Calculated properties

Formula; Space group; Method; Formation energy [eV per atom]
monoclinic Fe2V(PO4)3; C2/c, #15; r2SCAN+U; -2.29
tetragonal CaZn12; I4/mmm, #139; r2SCAN meta-GGA; -0.15
orthorhombic YSc2Te; Cmcm, #63; r2SCAN+rVV10; -0.75
monoclinic K2AuPO4; P21/m, #11; r2SCAN meta-GGA; -2.01
monoclinic Na2Li2P2S6; C2/m, #12; r2SCAN meta-GGA; -1.00
triclinic Ti4Nb2Mo; P-1, #2; r2SCAN meta-GGA; 0.00
monoclinic Sc4SnSbTe2; P2/m, #10; r2SCAN+rVV10; -1.16
NaAlF4; P21/c; r2SCAN meta-GGA; -3.60